Calculated properties

Crystal	System	Method	Remark	Result
bare (111) face of copper	reaction [C2H5S]* + Ru(EtCp)2 → EtCp* + [C2H5S]Ru(EtCp) (Ru(EtCp)2 = bis(ethylcyclopentadienyl)ruthenium) at a full inhibitor layer of ethanethiol (bound by EtSH → C2H5S* + ½ H2; 6.1 per nm²), 1.48 nm² cell, gas at 10 Pa	transition-state theory on r2SCAN+rVV10	not checked against measurements; a higher saddle may lie on the way; a surface atom is drawn up, over an unknown barrier; an inhibitor lifts off the surface, over an unknown barrier; from a constrained structure, not a true saddle; with estimated vibrations	log10 of the fraction of impinging molecules that react at 250 °C -40.9
non-crystalline HfO2 with 6.7 surface OH groups per square nanometer	reaction [C6H6N]* + LaCp3 → C5H5* + [C6H6N]La(C5H5)2 (LaCp3 = tris(cyclopentadienyl)lanthanum) at a full inhibitor layer of aniline (bound by aniline + OH* → C6H6N* + H2O; 4.2 per nm²), 1.19 nm² cell	optB88-vdW//r2SCAN+rVV10	not checked against measurements; from a constrained structure, not a true saddle; one patch of a glass that a learned potential made; the constraint may raise the top	saddle-point energy relative to the isolated reactants 1.15 eV; transition-state energy relative to the adsorbed state 2.28 eV
clean TiN(100)	reaction [C4H4N]* + MoO2Cl2 → Cl* + [C4H4N]MoO2Cl* at a full inhibitor layer of pyrrole (bound by pyrrole → C4H4N* + ½ H2; 3.9 per nm²), less one molecule per cell,, 1.78 nm² cell, gas at 10 Pa	transition-state theory on r2SCAN+rVV10	not checked against measurements; from a constrained structure, not a true saddle; in the adsorbed product the ligand only bridges to the surface; no saddle was found; the product can fall back, so it assumes a further step that takes 1 s; with estimated vibrations	log10 of the net rate per site in s⁻¹ at 250 °C, ignoring competing reactions 0.5; log10 of the net rate per site in s⁻¹ at 400 °C, ignoring competing reactions 0.4; log10 of the net rate per site in s⁻¹ at 550 °C, ignoring competing reactions 0.3
α-cristobalite SiO2(101) slab terminated by single silanols at a coverage of 4.9 nm⁻²	reaction O-H* + Ru(tmm)(CO)3 → O-Ru(CO)3(tmm·H)* (Ru(tmm)(CO)3 = tricarbonyl(trimethylenemethane)ruthenium), 1.63 nm² cell	HSE06-D3(BJ)//r2SCAN+rVV10	not checked against measurements	reaction energy with the products still adsorbed, referenced to the separated reactants -0.65 eV
bare W(110)	tetraisopropoxohafnium adsorbed on a full inhibitor layer of butanethiol (bound by BuSH → C4H9S* + ½ H2; 6.1 per nm²), 1.48 nm² cell	optB88-vdW//r2SCAN+rVV10	not checked against measurements	adsorption energy for molecular (undissociated) adsorption, negative if favourable -1.01 eV
bare (0001) face of ruthenium	reaction SiH(NMe2)3 → Si(NMe2)3* + H* (SiH(NMe2)3 = tris(dimethylamino)silane) at a full inhibitor layer of butanethiol (bound by BuSH → C4H9S* + ½ H2; 5.7 per nm²), less one molecule per cell,, 1.57 nm² cell	optB88-vdW//r2SCAN+rVV10	not checked against measurements	reaction energy with the products still adsorbed, referenced to the separated reactants 1.50 eV
amorphous Si3N4, surface groups: 4.3 NH2/nm² + 4.3 NH/nm²	reaction Ru(tmm)(CO)3 → Ru(tmm)(CO)2* + CO (Ru(tmm)(CO)3 = tricarbonyl(trimethylenemethane)ruthenium) at a full inhibitor layer of pinacolborane (bound by HBpin + H* → BC6H12O2* + H2; 1.7 per nm²), less one molecule per cell,, 1.16 nm² cell, gas at 10 Pa	transition-state theory on ωB97M-V//r2SCAN+rVV10	not checked against measurements; an unconfirmed saddle; its edge-sharing tetrahedra may be unusually reactive; one patch of a glass that a learned potential made; the slab has a lower form; with estimated vibrations	Arrhenius activation energy at 250 °C, relative to the adsorbed state 1.70 eV; log10 of the first-order rate constant for reaction of the adsorbed species, in s⁻¹, at 250 °C -2.7; decadic logarithm of the reverse reaction rate constant, k in s⁻¹, at 250 °C 1.9; log10 of the fraction of impinging molecules that react at 250 °C -12.8